When the aqueous equilibrium [VO(C6H5O2)(OH)(H2O)2]⁺ + C6H6O2 ⇌ [VO(C6H5O2)2(H2O)2]⁺ + H2O (ligand, in any protonation state: catecholate) is calculated with LC-ωPBE-D3(BJ)/SMD//B3LYP-D4 with no outer waters (remark: not checked against measurements, and ωB97M-V/SMD's mean absolute error on binding constants is 9.3 log units), the log10 equilibrium constant (25 °C) is 0.4.